DFT results

aqueous [Ge(C2H4NO2)(OH)3], trigonal bipyramidal, singlet, ligand bound by 1 O on N and 1 carbonyl O, protonated at amide N; ligand, in any protonation state: acetohydroxamate / ωB97M-V/SMD//B3LYP-D4 with no outer waters / Wiberg bond order from Ge to the ligand's O on N: 0.59 / Wiberg bond order from Ge to the ligand's carbonyl O: 0.37 / lowest Ge–OH Wiberg bond index: 0.69 / highest WBI among the Ge–OH bonds: 0.75